First-principles data

When Ag7Ga6Te13 [C2221, No. 20] is calculated with DFT (r2SCAN) (remark: +0.72 eV on another face), the adsorption energy of COOH less that of HCOO by r2SCAN is -0.08 eV.